According to MS2, ordered SnS0.5Se0.25Te0.25 (Pm, #6) (remark: doubtful: it includes the strain energy of another functional's geometry) has a formation energy of -0.37 eV per atom.
In experiments on GaP (F-43m), the formation enthalpy is -24 kcal/mol, or -0.52 eV/atom (298 K). At the PBE level, GaP shows a formation energy of -0.43 eV per atom.